At the r2SCAN meta-GGA level, a substitutional zinc dopant ($\mathrm{Zn_{Si}}$) in silicon-I (net spin 1 μB at charge -1 and 0 μB at charge -2) (remark: this level is far from its measurements; from an extrapolated curve; such barriers missed their lab check, and real ones can be far lower) shows a Marcus electron-capture barrier, q = -1 of 0.29 eV and a Marcus barrier for hole capture in charge state -2 of 0.72 eV.

According to r²SCAN ΔSCF on r²SCAN+rVV10 geometries, a C atom (bonded to 3 H and N; one of 8 alike) of intact adsorbed Hf(NMe2)4 on OH-terminated m-ZrO$_2$($\bar{1}$11) (4.5 bridging OH nm⁻²) (coverage 0.75 per nm²) (remark: not checked against measurements; a bond of the surface opens) has a C 1s core-level shift (CLS) vs. C bonded to 3 H and N in gas-phase TDMAH, averaged over 8 such atoms of -1.07 eV, an initial state contribution to the C 1s XPS shift relative to C bonded to 3 H and N in Hf(NMe2)4 vapour, mean of 8 such atoms of 0.18 eV and a screening contribution to the C 1s CLS relative to gas-phase TDMAHf (C bonded to 3 H and N, averaged over 8 such atoms) of -1.25 eV.

According to transition-state theory on ωB97M-V//r²SCAN+rVV10 with a CCSD(T) cluster correction, the reaction O-V(NMe2)3* + H2O → O-V(NMe2)2(OH)* + HNMe2 (co-reactant's ligand exchange; following O-H* + V(NMe2)4 → O-V(NMe2)3* + HNMe2; the grafted V is bonded to one O of the surface) on alpha-cristobalite SiO$_2$ (101) surface, single silanol coverage 4.9 /nm² (1.63 nm² cell) (remark: r2SCAN+rVV10 missed its lab check on barriers; the products lie above the transition state; the reference surface isn't in its lowest form; the reference surface relaxed to a lower form) has a log₁₀ of the rate of crossing the barrier from the gas, per free site, in s⁻¹, at p = 1 Torr and T = 100 °C of 3.3, a log₁₀ of the rate of crossing the barrier from the gas, per free site, in s⁻¹, at p = 1 Torr and T = 200 °C of 2.8, a log₁₀ of the rate of crossing the barrier from the gas, per free site, in s⁻¹, at p = 1 Torr and T = 300 °C of 2.5, a log₁₀ of the rate of crossing the barrier from the gas, per free site, in s⁻¹, at p = 1 Torr and T = 400 °C of 2.3, a log10[k(100 °C)/s⁻¹], starting from the adsorbed state of 8.2 and a log10[k(200 °C)/s⁻¹], starting from the adsorbed state of 9.0.

According to r2SCAN meta-GGA, a fluorine–aluminum defect pair ($\mathrm{F_{O}}$–$\mathrm{Al_{Ti}}$) in rutile (titanium dioxide) (charge 0, atom: Ti with 5 O at 1.83 to 1.95 Å and 1 F at 2.18 Å, 2.2 Å from the defect) has a ground-state Bader charge of Ti of 2.32 e and a Bader charge difference Δq of Ti (defective minus pristine crystal) of -0.02 e.

According to rev-vdW-DF2, the reaction IrCl(CO)3* → Ir(CO)3* + Cl* on Si-terminated IrSi(011) (axes b < a < c) precovered with 7.6 Cl per nm² (1.57 nm² cell) (remark: this method missed its lab check on clean surfaces' barriers; the barrier may be far too high, as the path may not begin at the reactant's lowest pose; the layer rearranges into a higher form than its reference, and a lower one may exist) has an E$_{TS}$ relative to the gas-phase reactant of 0.14 eV.

At the r2SCAN meta-GGA level, cubic indium antimonide (F$\bar{4}$3m, No. 216) (in shear on (111) along [11-2], other stresses relaxed) (remark: this method missed its lab check) shows a theoretical strength in shear τ$_{th}$ (first local maximum of the Cauchy stress) of 2.77 GPa and a ratio of ideal shear strength to shear modulus of 0.155.

At the r²SCAN+rVV10 level, the etch step *Al + *OH + HF(g) + H2O(g) → *Al-F + H2O(g) + H2O(g) (HF turning OH into H2O, with H2O as the proton's relay) on hydroxylated α-Al$_2$O$_3$(1$\bar{1}$02) with 4.1 terminal and 4.1 bridging OH per nm² (1.22 nm² cell) (remark: the saddle covers only a later part of the step) shows a ZPE correction to the activation energy from the adsorbed state of 0.01 eV and a ΔZPE (separated reactants → TS) of 0.23 eV.

At the HSE06 on r²SCAN+rVV10 geometries level, vacancy-compensated Ga-doped Pca2₁ ZrO$_2$, Ga on 6.25% of cation sites and vacancies on 1.56% of O sites ((111) film at -1% biaxial strain, one quasi-random Zr30Ga2O63 cell, uniform polarization reversal through the tetragonal structure) (remark: not checked against measurements; the polar phase is strongly distorted; the reversed state isn't stable) shows a barrier to reach the tetragonal phase of 3.6 meV per formula unit.

According to r²SCAN + harmonic transition-state theory, one additional B atom incorporated in an amorphous TaN matrix (mean over cells, no tunneling) (remark: not checked against measurements; the glass itself settled at a site, which makes this unsure; a most stable site has a host atom moved to another place, and a lower one may have been missed; for H in metallic glasses such barriers are mostly above the measured ones; a learned potential made the glass; may be off by several orders of magnitude) has a log₁₀[D(25 °C)/(m²/s)] of -63.6, a log₁₀[D(100 °C)/(m²/s)] of -52.1 and a log₁₀[D(400 °C)/(m²/s)] of -31.8.

According to r²SCAN+rVV10, the reaction CoCp2 → Co(C5H5)* + C5H5* (dissociative adsorption) on bare W(110) (1.13 nm² cell) (remark: this method missed its lab check on barriers; a higher saddle may lie on the way; the saddle covers only a later part of the step) has a forward barrier from an intermediate state of 0.69 eV and a ΔE‡ measured from the infinitely separated reactants of -2.89 eV.

At the HSE06 hybrid DFT level, a chromium dopant on a titanium site ($\mathrm{Cr_{Ti}}$) in antiferrodistortive strontium titanate (charge 0, spin 1, about C1 symmetry) (remark: some of the distortion may be the host's own) shows a total chromium spin population of 1.93 electrons, a total oxygen spin population of 0.04 electrons, a total strontium spin population of 0.01 electrons and a total titanium spin population of 0.02 electrons.

According to PBEsol ΔSCF on r²SCAN+rVV10 geometries, a C atom (bonded to H, 2 C and Ni; one of 4 alike) of intact adsorbed NiCp2 on Ru(0001), with a quarter layer of O in hcp hollows (2×2) (coverage 0.99 per nm²) (remark: its lab check passed, but had no case like this; partly dissociated, with a bond stretched by over 18%) has a C 1s binding energy (referenced to the Fermi level, calibrated to one measured line) of 283.71 eV.

According to LAK ΔSCF on r²SCAN geometries, a Ti atom (bonded to 5 N at 1.93 to 2.14 Å; 2.3 Å from the defect's centre; 0.3 Å into the electrode from the electrode's outer plane) at an O vacancy (2.1 Å into the amorphous Al2O3 from the electrode's outer plane) in a stack of a-Al$_2$O$_3$ between two TiN(001) contacts (5.2 extra O/nm²) (remark: atoms' shifts narrowly missed their lab check; one small model of the interface; the stack has a lower, rebuilt form) has a Ti 2p3/2 BE (vs. E$_F$, calibrated to one measured line) of 455.20 eV and a Ti 2p XPS peak shift on the binding-energy scale, measured from the mean position inside the defect-free electrode of 0.28 eV.

According to DFT (PBEsol), diffusion of the Ru vacancy along the coincidence interface of RuAl(110) with N-terminated TiN(111) (matched at 13:21 surface cells, rotated by 11.3°, TiN strained by 1.7% and -1.2%) (remark: the same calculation in r2SCAN missed its lab check; an idealized interface) has a ΔE$_m$ ([001]) of 2.82 eV, a ΔE$_m$ ([1$\bar{1}$0]) of 2.82 eV, a lowest activation energy for migration along the boundary minus that in the bulk of 0.63 eV and a migration barrier in the easiest direction minus the bulk's, plus the segregation energy of -1.29 eV.

At the r2SCAN meta-GGA level, a palladium dopant on a gallium site ($\mathrm{Pd_{Ga}}$) in zinc-blende gallium arsenide (F$\bar{4}$3m, No. 216) (in its lowest form at each charge) (remark: the spin is unsure) shows a defect relaxation volume for q = 0 of 0.4 Å3, a slope of the defect formation energy versus biaxial strain in the (001) plane (tensile positive) for charge state 0 of -2 meV/% and a formation energy change per unit tensile strain under [110] uniaxial stress, defect charge 0 of -1 meV/%.

According to HSE06 (partly with r²SCAN force constants) + T-matrix and Boltzmann transport, a tin dopant on an indium site ($\mathrm{Sn_{In}}$) in rhombohedral indium gallium zinc oxide (R3m, No. 160) (ordered model, charge +1, no free-carrier scattering, 1e20 defects/cm³) (remark: the same calculation in r2SCAN missed its lab check on dopants that give free carriers; the defect's scattering is probably a little low; the real, disordered material conducts heat much less well) has a c-axis lattice thermal conductivity κ$_L$ at 300 K of 17.4 W m⁻¹ K⁻¹.

According to HSE06 band edges on the r²SCAN+rVV10 line-up, a wurtzite-phase AlN (0001) layer between two grounded Ru (0001) contacts (8 cation planes thick, hcp Ru strained to fit the film, abrupt single-domain model, with 1/3 N added for each outermost cation at its top interface, polarized away from the top interface) (remark: this method missed its lab check) has an electron barrier height for polarization directed away from the interface of 2.60 eV, an electron Schottky barrier height with polarization pointing toward the interface of 3.30 eV, a φ$_{Bp}$ at the interface where P points from the electrode into the film of 3.09 eV and a hole Schottky barrier height with polarization pointing toward the interface of 2.40 eV.

At the PBE0-D3(BJ)/SMD//B3LYP-D4 level, the aqueous cleavage of the In-O bond of In(OH)2(H2O)-OZn(OH)(H2O)2 (a cluster model of an oxide of In, Ga, Zn or Sn, such as IGZO or ITO) by HF with H3O⁺ (3 further explicit waters, etchant at 1 mol/L, its parts already together, an alternative to the lowest path found, a path on which the metal first binds the new group) (remark: this method missed its lab check; the metal has fewer neighbors than in many solids, so may react far more easily than its film; the metal may hold too few waters; ωB97M-V's barriers on metals are below measured ones; forms with a further bridge, which can be much lower, were left out) shows an overall free-energy barrier ΔG‡ (25 °C, largest climb from the reactants or any earlier minimum) of 34.5 kJ/mol.

At the ωB97M-V//ωB97X-D3(BJ) level, the reactant complex of the gas-phase abstraction Pt(CH3)2(CO)2 + NH2 → Pt(CH2)(CH3)(CO)2 + NH3 (doublet) (remark: not checked against measurements) shows an enthalpy relative to the separated reactants at 298 K of 0.3 kJ/mol.

According to r2SCAN meta-GGA, an O atom (bonded to 2 In and 1 Ga; 2.89 Å from the defect) at an O vacancy holding one H (charge +1; as H on metal; the missing O was bonded to 2 In, 1 Ga and 1 Zn; nearest metals In at 2.0 Å, Zn at 2.1 Å, In at 2.4 Å, Ga at 3.0 Å and Ga at 3.3 Å) in non-crystalline In–Ga–Zn oxide with [In]:[Ga]:[Zn] = 1:3:2 (remark: not checked against measurements; a learned potential made the glass; without the cell's charged background, about 0.2 eV higher per unit of positive charge; with the core hole its sign may differ) has an O 1s XPS binding energy shift (initial-state approximation) referenced to the mean of all O sites in the defect-free film of -0.01 eV and an initial-state contribution to the O 1s binding energy shift, referenced to the same atom with no defect present of -0.02 eV.

According to rev-vdW-DF2, the reaction Al(CH3)2Cl* + NiCl2* → Al(CH3)2Cl2* + NiCl* on Al/Ni-terminated NiAl(110) (remark: further bonds break past the saddle) has a TS Ni···Cl distance (bond cleavage) of 3.37 Å, an Al-Cl bond length in the transition state (forming bond) of 2.72 Å, an abs(ν$_{imag}$) at the TS, rigid slab of 68 cm^-1, a q$_{Bader}$(ads) at the TS of -1.98 e and a zero-point energy correction to the forward activation energy of 0.00 eV.

At the harmonic transition-state theory on optB88-vdW//rev-vdW-DF2 level, the reaction HfCpNCl* → HfCpCl* + N* on Hf/N-terminated HfN(100) (remark: the same calculation in rev-vdW-DF2 missed its lab check on barriers) shows a log10 of the forward rate constant in s⁻¹ at 200 °C of -14.5, a log10 of the forward rate constant in s⁻¹ at 300 °C of -9.8, a log10 of the forward rate constant in s⁻¹ at 400 °C of -6.4 and a lg(k$_{rev}$/s⁻¹) at 300 °C, site-normalised, unit coverages of 8.3.

At the r2SCAN meta-GGA level, a phosphorus–boron defect pair ($\mathrm{P_{Si}}$–$\mathrm{B_{Si}}$) in 4H-silicon carbide (4H polytype, charge 0, Cs symmetry, local vibrational mode: the 2nd highest of 3 found about its light atoms, in a phonon gap) (remark: the defect has a further local mode, which wasn't calculated) shows a fraction of the mode's kinetic energy on a C atom 1.76 Å from the defect's B atom (larger fraction of 2 such atoms) of 0.24, a KE(defect B)/KE(mode) of 0.20, a fraction of the mode's kinetic energy on a C atom 1.74 Å from the defect's B atom of 0.20 and a squared amplitude of the normalised mass-weighted eigenvector on a C atom 1.76 Å from the defect B, smaller of 2 such values of 0.13.

According to r2SCAN meta-GGA, diffusion of interstitial bromine in orthorhombic rhodium silicide (Pnma, No. 62) (at rest Br takes a site of Si and pushes that atom out, at the highest saddle for diffusion along [010], Br next to 2 Rh and 3 Si, host Si displaced off the lattice sites) has a lower Br vibrational frequency ħω normal to the jump path in a rigid host lattice of 24 meV and an upper local-mode energy ħω_⊥ of bromine transverse to the path (frozen host) of 32 meV.